According to r2SCAN, the (11-20) surface of Cd2HgS3 (space group P3m1) (8.3 Å film) has an E_surf of 0.37 J/m2. According to HSE06, the (110) surface of Tl2Cu2SnSe4 (space group Fmm2) (12.0 Å film) has an E_surf of 0.11 J/m2. At the r2SCAN+SOC level, a (001)-oriented orthorhombic CuSiZr surface (space group Pnma) (film thickness 7.2 Å) (remark: doubtful: it includes the strain energy of another functional's geometry) shows an E_surf of 2.36 J/m2. At the SOGGA level, the (110) surface of Ti2Nb2CN3 (space group P4/mmm) (6.5 Å film) (remark: doubtful: it includes the strain energy of another functional's geometry) shows an E_surf of 1.66 J/m2. According to PET-MAD-S 1.6 (machine-learned potential), a (101̄0)-oriented trigonal BiCs₂F₆ surface (space group P3̄m1) (film thickness 22.4 Å) has an E_surf of 0.20 J/m2. At the PET-OMat-S (machine-learned potential) level, a (101̄0)-oriented trigonal Ga₂Mn₂Sn surface (space group P3̄m1) (film thickness 7.5 Å) shows an E_surf of 1.11 J/m2. At the HSEsol level, the (010) surface of CuInGa3 (space group P21/m) (3.9 Å film) (remark: doubtful: it includes the strain energy of another functional's geometry) shows an E_surf of 0.80 J/m2. According to SevenNet-l3i5 (machine-learned potential), the (110) surface of Ta5Fe (space group P4/mmm) (6.7 Å film) has an E_surf of 1.90 J/m2. According to r2SCAN+rVV10, the (100) surface of ScNbSi (space group P4/nmm) (7.7 Å film) (remark: doubtful: it includes the strain energy of another functional's geometry) has an E_surf of 2.21 J/m2. At the WC level, a (100)-oriented orthorhombic BiInO₄ surface (space group Cmmm) (film thickness 10.2 Å) (remark: doubtful: it includes the strain energy of another functional's geometry) shows an E_surf of 1.31 J/m2. At the HSE06 level, a (101̄0)-oriented hexagonal AuBi surface (space group P6₃/mmc) (film thickness 11.9 Å) (remark: doubtful: it includes the strain energy of another functional's geometry) shows an E_surf of 0.39 J/m2. According to PET-OMAD-S (machine-learned potential), a (101)-oriented tetragonal Ga₃Zr₅ surface (space group I4/mcm) (film thickness 7.2 Å) has an E_surf of 1.71 J/m2. According to PET-OMAD-S (machine-learned potential), a (010)-oriented orthorhombic N₂Zr₃ surface (space group Immm) (film thickness 9.0 Å) has an E_surf of 1.67 J/m2. At the r2SCAN+SOC level, the (110) surface of Ca3Pd2Au (space group P4/mmm) (7.4 Å film) (remark: doubtful: it includes the strain energy of another functional's geometry) shows an E_surf of 0.77 J/m2. At the rev-vdW-DF2 level, a (001)-oriented tetragonal CsO₂ surface (film thickness 7.1 Å) (remark: doubtful: it includes the strain energy of another functional's geometry) shows an E_surf of 0.19 J/m2. At the optPBE-vdW level, a (001)-oriented triclinic Cu₄InPd₇ surface (space group P1̄) (film thickness 13.2 Å) (remark: doubtful: it includes the strain energy of another functional's geometry) shows an E_surf of 1.42 J/m2. At the PBEsol level, the (10-10) surface of YScN2 (space group R-3m) (5.7 Å film) shows an E_surf of 2.78 J/m2. At the HSE06 level, a (100)-oriented monoclinic BaFS surface (space group C2/m) (film thickness 11.7 Å) shows an E_surf of 0.61 J/m2. At the PBEsol level, a (010)-oriented monoclinic BiS₆Sc₃ surface (space group P2₁/m) (film thickness 7.5 Å) shows an E_surf of 0.68 J/m2. At the PET-OMat-S (machine-learned potential) level, the (001) surface of Nb2Al3 (space group C2/m) (14.3 Å film) shows an E_surf of 2.50 J/m2. At the WC level, a (0001)-oriented rhombohedral Ge₄Ti₆Zr surface (space group R3̄m) (film thickness 21.1 Å) (remark: doubtful: it includes the strain energy of another functional's geometry) shows an E_surf of 1.96 J/m2. At the HSE06 level, the (010) surface of MgZr3Pt2PdIn2 (space group Amm2) (13.1 Å film) (remark: doubtful: it includes the strain energy of another functional's geometry) shows an E_surf of 1.83 J/m2. At the r2SCAN level, a (100)-oriented tetragonal Co₂Ti₂Y surface (space group I4/mmm) (film thickness 12.3 Å) shows an E_surf of 1.95 J/m2. At the SevenNet-0 (machine-learned potential) level, a (100)-oriented tetragonal Ag₂BaBi₂ surface (space group P4/nmm) (film thickness 4.9 Å) shows an E_surf of 0.30 J/m2.